HSE run on K₃ScBr₆ (space group C2) finished: computed smallest direct gap = 4.88 eV